Compound; Symmetry; Case; Functional; Remark; Result
dissociation of adsorbed SiH3CH3 into adsorbed SiH2CH3 and H on Co/Si-terminated CoSi(100) with 8.5 preadsorbed Cl atoms per nm²; -; cell cross-section 1.17 nm^2; harmonic transition-state theory on RPBE//rev-vdW-DF2; "the surface itself rearranges; the reactant is unbound in this method, so this means little"; "log10 k_fwd (s⁻¹) at 200 °C -9.1; log10 k_fwd (s⁻¹) at 300 °C -5.7; log10 k_fwd (s⁻¹) at 400 °C -3.4"
HF-induced Ge-Ge bond breaking in Ge(GeH3)(OH)2-GeH3 (a germanium cluster model) in water; -; without additional explicit water molecules, etchant 1 mol L⁻¹, direct path (no adduct); LC-ωPBE-D3(BJ)/SMD//B3LYP-D4; this method missed its lab check; "free energy of the pre-reaction complex with respect to the isolated reactants at 25 °C -4.8 kJ mol⁻¹; G_rel(TS) referenced to separated reactants, Ge-F bond making, Ge-Ge bond breaking plus H transfer, 25 °C 179.0 kJ mol⁻¹; ΔGPC relative to isolated reactants (T = 25 °C) -29.1 kJ mol⁻¹"
reaction AlH3(N(CH3)3)* → AlH3* + N(CH3)3* on Al/Ir-terminated IrAl(110) precovered with 15.6 Ir per nm²; -; cell cross-section 1.02 nm^2; harmonic transition-state theory on rev-vdW-DF2; "this method missed its lab check on clean surfaces' barriers; a bond is so stretched that an adsorbate may be little more than its pieces; an adsorbed state may be short-lived; it may split as it lands; no saddle, and the path may rise further; may be too fast, as any rise to the separated fragments isn't counted"; "log10 k_fwd (s⁻¹) at 200 °C -5.1; log10 k_fwd (s⁻¹) at 300 °C -1.8; log10 k_fwd (s⁻¹) at 400 °C 0.5"
gaseous RuMe(CO); -; name: carbonyl(methyl)ruthenium; binary-encounter-Bethe (BEB) theory on Hartree-Fock orbitals with an ωB97M-V threshold; not checked against measurements; "total cross section for ionization by electron impact at 8 eV 0.0297 Å²; total cross section for ionization by electron impact at 10 eV 0.291 Å²"
N_O near the a-Al2O3/a-InGaZn4O7 interface; -; distance to interface 1 = 6.4 Å, in a-InGaZn4O7, nearest neighbors 1 × Ga, 1 × In, 2 × Zn; HSE; one site in one model; "total spin moment in charge state +2 1 μB; shortest interatomic distance from the N atom to a bonded neighbour, O, charge state +2 1.357 Å; atomic charge of N in the intrinsic atomic orbital basis, charge state +2 -0.35 e; maximum Hirshfeld spin moment on a single atom (N), charge state +2 0.65 μB"
N added to a regular Si-Si bond near the interface of SiO2 on Si-strained Si0.5Ge0.5(001); -; at a depth of 1.6 Å in the Si0.5Ge0.5 from interface 1; r²SCAN; "one site in one model; shallow levels aren't counted; the defect moves or rebonds away from this site; its rebonding leaves an atom further out short of a bond"; "charge state with minimum formation energy at the Si0.5Ge0.5 VBM 1 e; stable charge q at the Si0.5Ge0.5 conduction-band edge Fermi level position -1 e"
hydroxylated α-Al2O3(0001), with 15.3 bridging OH per nm²; -; reaction O-H* + AlMe2Cl → O-AlMe2* + HCl (first ligand exchange), 1.37 nm² cell; r2SCAN+rVV10; the saddle may be that of another motion; "saddle-point distance R(H···Cl) of the bond formed in the reaction 1.30 Å; saddle-point distance R(Al···O) of the bond formed in the reaction 1.81 Å; TS bond length of the scissile O-H bond 2.32 Å; TS bond length of the scissile Al-Cl bond 3.43 Å"
lanthanum- and hydrogen-doped Hf0.5Zr0.5O2 in the nonpolar Pbcn o-phase (3.12% of cation sites and 1.56% of anion sites, respectively); -; fully relaxed, single Zr16Hf15LaO63H SQS; GGA-PBEsol; not checked against measurements; "short lattice constant of the pseudocubic cell 4.978 Å; bpc (apc ≤ bpc ≤ cpc) 5.199 Å; longest pseudocubic lattice parameter 5.671 Å"
amorphous 1:2:1 indium-gallium-zinc oxide; -; "O atom (bonded to 3 In and 1 Ga; 3.99 Å from the defect) at an O vacancy holding two H (charge 0; as two H on metals; the missing O was bonded to 1 In, 1 Ga and 1 Zn; nearest metals Zn at 1.8 Å, Ga at 2.1 Å, In at 2.6 Å, Ga at 3.1 Å and Ga at 3.2 Å)"; LAK on r2SCAN geometries; "such values missed their lab check; a learned potential made the glass"; C_Q(¹⁷O) 2.92 MHz
Si; -; Al–B defect pair (Al(Si)–B(Si)), net magnetization 0 μB (q = 0), 1 μB (q = -1); HSE; such values missed their lab check; "ΔE_rel at q = 0, initial geometry q = -1 0.04 eV; mean number of phonons emitted (Huang–Rhys factor) on relaxing in charge state 0 from the charge -1 geometry 1.7; effective vibrational energy ħΩ of the charge 0 state along the 0/-1 configuration coordinate 26 meV; ΔE_rel at q = -1, initial geometry q = 0 0.11 eV; mean number of phonons emitted (Huang–Rhys factor) on relaxing in charge state -1 from the charge 0 geometry 2.8; effective vibrational energy ħΩ of the charge -1 state along the 0/-1 configuration coordinate 40 meV"
amorphous SiO2 with 1.4 free OH per nm²; -; "etch step (*O)2Si(OH)2 + H2O(g) → (*O)Si(OH)3 + *OH (H2O breaking the Si-O back bond; once the site has reacted with 1 H2O), at the Si that starts bonded to O at 1.61, O at 1.62, O at 1.63 and O at 1.63 Å, whose 1.63 Å bond breaks, 1.45 nm² cell"; transition-state theory on r2SCAN+rVV10; "this method missed its lab check on barriers; a higher saddle may lie on the way; one patch of a glass that a learned potential made; one site of one small amorphous model; the surface is metastable, as it has a lower form"; "log10 of the reaction rate per free site in s⁻¹ from the gas phase at 1 Torr and 25 °C -11.7; log10 of the reaction rate per free site in s⁻¹ from the gas phase at 1 Torr and 250 °C -6.1; log10 of the reaction rate per free site in s⁻¹ from the gas phase at 1 Torr and 600 °C -3.0; log₁₀[k(25 °C)/s⁻¹] for reaction from the adsorbed complex -11.2; log₁₀[k(250 °C)/s⁻¹] for reaction from the adsorbed complex -1.2; log₁₀[k(600 °C)/s⁻¹] for reaction from the adsorbed complex 4.1"
reaction Al(C2H5)2(acac)* → Al(C2H5)(acac)* + C2H5* on Al/Ru-terminated RuAl(110); -; acac: acetylacetonate; rev-vdW-DF2; this method puts whole depositions too far uphill; reaction energy E_rxn, non-interacting separate adsorbates -0.33 eV
S at the Σ5(001) twist GB in fcc Ir; -; dopant on Ir site, 1.35 dopant atoms/nm²; r2SCAN + Landauer transport; "this method missed its lab check on pure metals' clean boundaries; may not be converged"; "excess specific resistance relative to the clean boundary 0.079 fΩ m²; area-specific resistance 0.683 fΩ m²; average reflection probability R 58.1 %; area-normalized Landauer conductance 0.8500 ×10¹⁵ S/m²"
GaAs; F-43m; interstitial Zn at the As core of the 60° perfect dislocation, Burgers vector 1/2⟨110⟩, line along ⟨110⟩, glide plane (111), core structure: glide set, with a 5/7 ring and a single period, one defect per 16.0 Å of line; r²SCAN; "this method missed its lab check in Si; the core shifts or is rebuilt, so it depends on the defects' spacing"; "defect–dislocation binding energy at EF = EV + 0.16 eV, positive for attraction 1.69 eV; defect–dislocation binding energy at EF = EV + 0.72 eV, positive for attraction 2.19 eV"
atomic N on the Mo/Si-terminated tetragonal MoSi2(110) surface; -; the most weakly bound atom of an adsorbed layer of 5.6 N atoms/nm² (3 per cell), with the others left on the surface, most stable site; rev-vdW-DF2; -; "frequency ν of the softest of the three localized N modes with the host held fixed 253 cm-1; N local vibrational mode (LVM) frequency, middle of three, host frozen 506 cm-1; N vibrational frequency (highest of three modes, frozen lattice) 750 cm-1"
fluorinated ZnO(10-10) (wurtzite) with F at 11.9 per nm²; -; C atom (bonded to H and 2 C) of intact adsorbed acetylacetone (enol), adsorption density 0.75 nm⁻²; r2SCAN on r2SCAN+rVV10 geometries; "the surface is metastable, as it has a lower form; at best metastable, as a reacted form is lower; a bond of the surface opens"; "ground-state Bader charge of C 0.19 e; C Bader charge (core-hole state, incl. hole charge) -1.24 e; number of electrons gained by the adsorbate on core-hole formation from Bader analysis, which overestimates the charge transfer 0.13"
MgZn7Se8; F-43m; Er replacing Zn (Er(Zn)), chemically ordered alloy, 4b position with a first shell of 4 Se at a mean radius of 2.47 Å, each μ fixed at its elemental-phase value; r2SCAN with HSE06 band edges; "the guest's 4f shell is frozen; not checked against measurements"; "defect formation energy at mid-gap -1.99 eV; stable charge state q at midgap EF 1 e"
HfB2; P6/mmm; sodium impurity atoms dissolved, Δμi ≤ 0 and vacancy E_f ≥ 0 as the only bounds on the rich limits, no limits from other compounds; r²SCAN; "not checked against measurements; may not be converged with the cell's size; this route is in doubt"; "equilibrium interstitial diffusion activation energy Q in the Hf-rich limit, measured from its lowest-energy site 9.50 eV; equilibrium interstitial diffusion activation energy Q in the B-rich limit, measured from its lowest-energy site 12.71 eV"
GaAl7N8; Cm; Pd interstitial (Pd(i)), alloy with ordered site occupancies; HSE; "a lower state may be missing; a charge may not be stable; this method missed its lab check"; highest stable defect charge state 3 e
surface-fluorinated rutile-type SnO2(110) with an areal F density of 9.3 nm⁻²; -; reaction Sn* + 4 F* + HNMe2(g) → Sn vacancy + SnF3(NMe2)(g) + HF(g) at a top Sn atom (originally bonded to 5 O and 1 F), 1.29 nm^2 surface supercell; r2SCAN+rVV10; "this method missed its lab check on which materials etch; sensitive to the slab's thickness"; net reaction energy per atom removed 6.28 eV
tetragonal SrTiO3; I4/mcm; Cr replacing Ti (Cr(Ti)), net magnetization 1 μB (q = +1), 2 μB (q = 0); DD-r2SCAN + one-dimensional multiphonon theory with HSE06 coupling; "the carrier changes its orbital on the way; depends on the cell's size; may include a distortion of the host itself; from an extrapolated curve; such values missed their lab check badly, and real capture can be far faster"; σp(T = 300 K) for direct multiphonon capture of a hole at a defect of charge 0 8.8e-15 cm²
wet-etch step in which aqueous OH⁻ breaks the Si-O bond of the SiO2 cluster model Si(OSiH3)(OH)2-OSiH3; -; microsolvated by 2 extra waters, 1 mol/L etchant, associative route; ωB97M-V/SMD//B3LYP-D4; this method missed its lab check; "gas-phase electronic energy term in the Gibbs free energy barrier ΔG‡ at 25 °C 27.3 kJ mol⁻¹; continuum solvation term of the activation Gibbs energy ΔG‡ at 25 °C 21.1 kJ mol⁻¹; ΔZPE‡ at 25 °C -1.0 kJ mol⁻¹; ΔH_therm contribution to ΔG‡(25 °C) -3.5 kJ mol⁻¹; −TΔS contribution to ΔG‡ at 25 °C 9.6 kJ mol⁻¹"
amorphous 5:1:6 indium-gallium-zinc oxide; -; "O atom (bonded to 1 Ga and 3 Zn; 3.88 Å from the defect) at interstitial H (charge -1; as H on metal; nearest metals Zn at 1.6 Å, Zn at 1.9 Å, In at 2.0 Å, Zn at 2.2 Å and In at 3.4 Å)"; LAK on r2SCAN geometries; "such values missed their lab check; a learned potential made the glass; usually not the lowest form at this charge"; C_Q(¹⁷O) -3.68 MHz
Ta4N3; I4/mmm; Sn migration by the interstitial mechanism, vacancy-ordered rock-salt structure; PBEsol on r2SCAN geometries; "not checked against measurements; a lower path may be missing"; "barrier to migration parallel to the (001) plane 4.01 eV; upper bound on the 3D migration barrier 5.65 eV; solution energy at the highest saddle point, relative to bulk Sn 12.34 eV"